When TmTl3 in Pm-3m is calculated with r2SCAN, the interband imaginary permittivity ε″ at 0.5 eV is 144, the interband imaginary permittivity ε″ at 0.75 eV is 55, the interband imaginary permittivity ε″ at 1 eV is 43, the interband imaginary permittivity ε″ at 1.25 eV is 35, the interband imaginary permittivity ε″ at 1.5 eV is 25 and the interband imaginary permittivity ε″ at 2 eV is 15.
We ran r2SCAN on Ir2Ga in P2/m, #10 and found that its interband imaginary permittivity ε″ at 0.5 eV is 47, its interband imaginary permittivity ε″ at 0.75 eV is 39, its interband imaginary permittivity ε″ at 1 eV is 33, its interband imaginary permittivity ε″ at 1.25 eV is 33, its interband imaginary permittivity ε″ at 1.5 eV is 30 and its interband imaginary permittivity ε″ at 2 eV is 26.
When La4Rh3Ge in Pmm2, #25 is calculated with r2SCAN, the interband imaginary permittivity ε″ at 0.5 eV is 44, the interband imaginary permittivity ε″ at 0.75 eV is 30, the interband imaginary permittivity ε″ at 1 eV is 26, the interband imaginary permittivity ε″ at 1.25 eV is 26, the interband imaginary permittivity ε″ at 1.5 eV is 23 and the interband imaginary permittivity ε″ at 2 eV is 26.
We ran r2SCAN on HoCo3B2 in P6/mmm, #191 and found that its interband imaginary permittivity ε″ at 0.5 eV is 52, its interband imaginary permittivity ε″ at 0.75 eV is 39, its interband imaginary permittivity ε″ at 1 eV is 31, its interband imaginary permittivity ε″ at 1.25 eV is 31, its interband imaginary permittivity ε″ at 1.5 eV is 28 and its interband imaginary permittivity ε″ at 2 eV is 20.
When Zr4NiPd in Cmmm, #65 is calculated with r2SCAN, the interband imaginary permittivity ε″ at 0.5 eV is 34, the interband imaginary permittivity ε″ at 0.75 eV is 49, the interband imaginary permittivity ε″ at 1 eV is 43, the interband imaginary permittivity ε″ at 1.25 eV is 34, the interband imaginary permittivity ε″ at 1.5 eV is 39 and the interband imaginary permittivity ε″ at 2 eV is 23.
When VW2B2 in P4/mbm, #127 is calculated with r2SCAN, the interband imaginary permittivity ε″ at 3 eV is 15 and the interband imaginary permittivity ε″ at 5 eV is 13.
We ran r2SCAN on YCu4ZnGa2 in R-3m, #166 and found that its interband imaginary permittivity ε″ at 0.5 eV is 64, its interband imaginary permittivity ε″ at 0.75 eV is 67, its interband imaginary permittivity ε″ at 1 eV is 42, its interband imaginary permittivity ε″ at 1.25 eV is 32, its interband imaginary permittivity ε″ at 1.5 eV is 23 and its interband imaginary permittivity ε″ at 2 eV is 8.7.
We ran r2SCAN on Mg5In2Sn in Immm and found that its interband imaginary permittivity ε″ at 3 eV is 9.0 and its interband imaginary permittivity ε″ at 5 eV is 1.4.
When HgGeSe in P21/m, #11 is calculated with r2SCAN+rVV10, the interband imaginary permittivity ε″ at 0.5 eV is 6.1, the interband imaginary permittivity ε″ at 0.75 eV is 15, the interband imaginary permittivity ε″ at 1 eV is 28, the interband imaginary permittivity ε″ at 1.25 eV is 22, the interband imaginary permittivity ε″ at 1.5 eV is 22 and the interband imaginary permittivity ε″ at 2 eV is 22.
We ran r2SCAN on CaIr3B2 in P6/mmm, #191 and found that its interband imaginary permittivity ε″ at 0.5 eV is 13, its interband imaginary permittivity ε″ at 0.75 eV is 20, its interband imaginary permittivity ε″ at 1 eV is 32, its interband imaginary permittivity ε″ at 1.25 eV is 15, its interband imaginary permittivity ε″ at 1.5 eV is 11 and its interband imaginary permittivity ε″ at 2 eV is 13.
We ran r2SCAN on NbIr8 in I4/mmm, #139 and found that its interband imaginary permittivity ε″ at 3 eV is 27 and its interband imaginary permittivity ε″ at 5 eV is 8.2.
We ran r2SCAN on Ta5Nb in Cmmm, #65 and found that its interband imaginary permittivity ε″ at 3 eV is 16 and its interband imaginary permittivity ε″ at 5 eV is 17.